We ran r²SCAN on rhombohedral RaSrBr₄ [R3̄m] (+3% biaxial strain in the (0001) plane) and found that its strain perpendicular to the (0001) plane is -3.447 %.
When rhombohedral InAl₄P₅ [R3m] (-0.5% biaxial strain in the (0001) plane) is calculated with r²SCAN, the strain perpendicular to the (0001) plane is 0.260 %.
When rhombohedral In₄GaPAs₄ [R3m] (+1.5% biaxial strain in the (0001) plane) is calculated with r²SCAN, the strain perpendicular to the (0001) plane is -0.814 %.
We ran HSE06 on Y2Sc3In2N7 [R3m] (-1.5% biaxial strain in the (0001) plane) and found that its strain perpendicular to the (0001) plane is 0.741 %.
When rhombohedral Ti₂Se₃ [R3̄c] (+1% biaxial strain in the (0001) plane) is calculated with r²SCAN, the strain perpendicular to the (0001) plane is -0.761 %.
We ran r²SCAN on rhombohedral Ba₄As₂HBr [R3̄m] (-1.5% biaxial strain in the (0001) plane) and found that its strain perpendicular to the (0001) plane is 2.186 %.
We ran r2SCAN+rVV10 on trigonal Ge₆SSeTe₄ [P3m1] (-2% biaxial strain in the (0001) plane) and found that its strain perpendicular to the (0001) plane is 2.677 %.
We ran r²SCAN on rhombohedral Sn₂Ge₂STe₃ [R3m] (+3% biaxial strain in the (0001) plane) and found that its strain perpendicular to the (0001) plane is -3.607 %.
We ran r²SCAN on trigonal Fe₇Al₂ [P3̄m1] (+1.2% biaxial strain in the (0001) plane) and found that its strain perpendicular to the (0001) plane is -0.365 %.
We ran r²SCAN on α-NaFeO2-type SrHfN₂ [R3̄m] (-1% biaxial strain in the (0001) plane) and found that its strain perpendicular to the (0001) plane is 0.401 %.
We ran r²SCAN on rhombohedral Pt₆SnPb₅ [R32] (-1.5% biaxial strain in the (0001) plane) and found that its strain perpendicular to the (0001) plane is 1.002 %.
We ran r²SCAN on hexagonal MnAl₅ [P6̄2m] (+0.5% biaxial strain in the (0001) plane) and found that its strain perpendicular to the (0001) plane is -0.241 %.